{"formula": "a single Co adatom on two layers of pseudomorphic Zn on Cu(111)", "xc": "transition-state theory on RPBE with r2SCAN+rVV10's prefactor", "remark": "not checked against measurements; the added element's arrangement is assumed; the prefactor is assumed, and may be tenfold off", "adatom-surface atom exchange rate per path at 25 °C [s⁻¹]": 2.2, "adatom-surface atom exchange rate per path at 100 °C [s⁻¹]": 570, "adatom-surface atom exchange rate per path at 250 °C [s⁻¹]": 320000, "adatom-surface atom exchange rate per path at 400 °C [s⁻¹]": 1.1e+07}